DFT results

When AsNO in I212121 is calculated with revM11, the computed band gap is 9.34 eV.